First-principles data

[r²SCAN+rVV10 with HSE06 band edges] ordered GeSe0.75S0.25 (P-1), Mo_i, ordered alloy, chemical potentials referenced to the elemental phases (remark: a lower state may be missing; not checked against measurements): defect formation energy E^f for a mid-gap Fermi level = 2.31 eV, equilibrium charge state for a mid-gap Fermi level = 0.00 e
[r²SCAN on HSE06 geometries] baddeleyite (ZrO2), Cl_O–Nb_Zr, charge 0, spin 1, on the O site with 3 Zr at a mean 2.09 Å, about C1 symmetry, nucleus: Zr with 6 O at 2.04 to 2.26 Å and 1 Cl at 2.62 Å, 3.6 Å from the atom with the most spin: Voronoi spin population of the atom = 0.008 electrons